Computed values

Compound; Symmetry; System; Theory; Remark; Density of states within about 0.2 eV of the Fermi level [states/eV per atom]
niobium(II) sulfide; P63/mmc; initially wurtzite; DFT (LDA); doubtful; 1.054